DFT results

Task: estimate the DFT-HSE06 result for Ca2AlNbO6 (space group Fm-3m).
Answer: mean atomic volume 11 Å³ per atom

Task: estimate the DFT-r2SCAN result for Li3AgI4 (space group I-42m) (remark: without LO-TO splitting).
Answer: highest Γ-point phonon frequency 307 cm-1

Task: estimate the AM05 result for Sr2LaAgF8 (space group I4/mmm).
Answer: calculated E_gap 3.5 eV

Task: estimate the DFT (LDA) result for Ni2CuGa (space group I-4m2).
Answer: density of states within about 0.2 eV of the Fermi energy 0.512 states/eV per atom and average Fermi velocity 4.976 10⁵ m/s

Q: What does DFT-HSE06 give for Cu4Si2S4TeSe (space group Cm)?
A: The highest phonon frequency at q = 0 for the cell used in the calculation is 559.5 cm-1 and the mixing energy relative to Cu2SiS2Se and Cu2SiS2Te in the Imm2 structure is 1.991 meV per atom.

Task: estimate the DFT (LDA) result for ZrSeTe (space group C2/m) (uniaxial [100] strain of -0.8%).
Answer: density of states within about 0.2 eV of the Fermi energy 0.164 states/eV per atom

Task: estimate the PBEsol+DMFT result for NbCo4Al (space group F-43m).
Answer: largest paramagnetic-state d-shell local moment at long times 0.239 Bohr magnetons, maximum equal-time d-shell moment 1.742 Bohr magnetons and quasiparticle mass renormalization 1.453

Q: What does PET-OMat-S (machine-learned potential) give for Ti6ZnSi (space group P-6m2) (remark: without LO-TO splitting)?
A: The highest Γ-point phonon frequency is 320 cm-1.

Task: estimate the DFT-HSE06 result for cubic BaSi2.
Answer: calculated E_gap 0.4 eV
In experiments on BaSi2 (phase not stated), the band gap is 1.3 eV (approximate value).

Task: estimate the r2SCAN+D3(BJ)-ATM result for SrCaMgN6C6O6 (space group R3).
Answer: static dielectric constant κ 9

Task: estimate the DFT-PBEsol result for Sc2S2Se (space group Immm).
Answer: mean atomic volume 22 Å³ per atom

Task: estimate the PET-OMAD-S (machine-learned potential) result for InAl2GaAs2Sb2 (space group Pm).
Answer: Voigt–Reuss–Hill shear modulus 26.98 GPa, VRH Young's modulus 69.44 GPa, highest phonon frequency at q = 0 for the cell used in the calculation 343.7 cm-1, mixing energy relative to InGa3As2Sb2 and InAl3As2Sb2 in the Pm structure 3.700 meV per atom, Poisson's ratio (Voigt–Reuss–Hill average) 0.287 and Vickers hardness (empirical model) 4.074 GPa

Q: What does DFT-PBEsol give for K2NaInI4 (space group P2/m) (uniaxial [010] strain of +0.75%) (remark: without LO-TO splitting)?
A: The highest Γ-point phonon frequency is 131 cm-1.

Q: What does optB88-vdW give for ordered Ta0.5Nb0.5Pd2 (space group Pmmm) (remark: doubtful: it includes the strain energy of another functional's geometry)?
A: The formation energy from the elements is -0.5 eV atom⁻¹.

Q: What does SCAN+rVV10 give for Ba4Cl3FAt4 (space group I-42m)?
A: The effective mass of electrons is 0.48 m_e.

Q: What does DFT-r2SCAN give for Li2CdSnS4 (space group I-42m) (+3% biaxial strain in the (001) plane)?
A: The lattice constant a is 5.833 angstrom, the unit cell dimension c is 10.83 angstrom, the density is 3.365 g/cm³, the mean NN distance is 2.443 angstrom, the shortest Li–neighbor distance in the first coordination shell is 2.436 angstrom and the distance from Li to its farthest first-shell neighbor is 2.436 angstrom.

Q: What does PET-OMAD-S (machine-learned potential) give for BaSrZnCd3Al2Si2 (space group P1)?
A: The polycrystalline shear wave velocity is 2.642 km/s and the Debye temperature from elastic wave velocities is 309.2 K.

Task: estimate the DFT-PBEsol result for AgPt (space group P4/mmm) (1 + 1 superlattice).
Answer: mean atomic volume 16 Å³ per atom

Task: estimate the DFT-HSE06 result for AlNbPt2 (space group P4/mmm).
Answer: formation energy from the elements -1.0 eV atom⁻¹

Q: What does CAM-B3LYP give for KNa2TlBrCl3 (space group Pm) (+1.5% biaxial strain parallel to (001))?
A: The calculated E_gap is 7.3 eV.

Q: What does rev-vdW-DF2 give for 2H-WTe2 (space group P63/mmc) (+1% uniaxial strain along [0001])?
A: The lowest q = 0 optical phonon frequency ν_opt (minus sign if imaginary) is 21.10 cm-1, the direction-averaged lattice contribution to the thermal conductivity at room temperature is 15.36 W/mK, the lattice thermal conductivity perpendicular to the c axis at room temperature is 22.08 W/mK, the κ_L along the c axis at room temperature is 1.911 W/mK and the mean κ_lat of the monoisotopic crystal at room temperature is 15.80 W/mK.

Task: estimate the AM05 result for Cs2TlCl3 (space group Immm).
Answer: effective mass of electrons 0.71 m_e

Q: What does DFT-r2SCAN give for ordered Sc0.5In0.5N (space group R-3m) (external pressure of 10 GPa)?
A: The lowest q = 0 optical phonon frequency ν_opt (minus sign if imaginary) is 157.1 cm-1, the direction-averaged lattice contribution to the thermal conductivity at room temperature is 22.13 W/mK, the lattice thermal conductivity perpendicular to the c axis at room temperature is 23.12 W/mK, the κ_L along the c axis at room temperature is 20.14 W/mK and the mean κ_lat of the monoisotopic crystal at room temperature is 22.16 W/mK.

Q: What does vdW-DF-cx give for HgSnS2 (space group P63mc)?
A: The calculated minimum direct band gap is 0.823 eV.

Q: What does DFT-HSE06 give for Ga2AlN2As (space group P3m1)?
A: The density of states within about 0.4 eV of the Fermi energy is 0.077 states/eV per atom.

Task: estimate the TPSSh result for ordered Mg0.75Cd0.25Se (space group Cmmm).
Answer: calculated E_gap 1.6 eV

Q: What does DFT-r2SCAN give for Ti2ZrVGe2 (space group P-4m2) (-1.5% biaxial strain in the (001) plane)?
A: The calculated E_gap is 0.0 eV.

Task: estimate the SG4 result for SrAgAl2Si (space group Imm2).
Answer: mean atomic volume 20 Å³ per atom

Q: What does DFT (LDA) give for Sn2TiS2Se4 (space group P-3m1) (remark: doubtful: it includes the strain energy of another functional's geometry)?
A: The formation energy from the elements is -0.6 eV atom⁻¹.

Task: estimate the DFT-PBEsol result for LiTiPdAl (space group F-43m).
Answer: static dielectric constant κ 32

Task: estimate the mBEEF result for Ca6Sn2NF (space group Fm-3m).
Answer: formation energy from the elements -1.3 eV atom⁻¹

Q: What does r2SCAN+D3(BJ) give for Ga2Se5 (space group C2/m)?
A: The hole conductivity effective mass (directional harmonic mean) is 0.732 m_e.